First-principles data

We ran DFT (r2SCAN) on Y2HfTiN2O4 (C2) (remark: doubtful: the cell and its end members may not have kept one structure) and found that its E_mix (ref. YTiNO2 and YHfNO2, both I212121) is 7.585 meV per atom.